Bi substituted at the Ta position in non-crystalline Ir45Ta55, mean over sites by r2SCAN (remark: a learned potential made the glass) -> Bader effective charge of Bi, positive for electron loss -0.21 e, Bader volume of Bi 19.8 Å3, local moment on the Bi atom 0 μ_B, NN distance around Bi 2.73 Å
excess Bi atom in non-crystalline W4N, relaxed from the largest voids, mean over sites by r2SCAN (remark: a learned potential made the glass) -> Bader charge of Bi at its equilibrium site -0.23 e, volume of the Bader basin of Bi at its resting site 20.4 Å3, Bi magmom, relaxed site 0 μ_B, nearest-neighbor distance of Bi in the relaxed structure 2.64 Å
Nb4N3 [I4/mmm], Bi on N's site, the lowest of the inequivalent sites by r2SCAN -> QTAIM atomic charge q(Bi) -0.93 e, atomic magnetic moment of bismuth 0 μ_B, trace of the relaxation volume tensor 24.4 Å3, d_min(Bi-Nb) 2.55 Å, d_min(Bi-N) 3.09 Å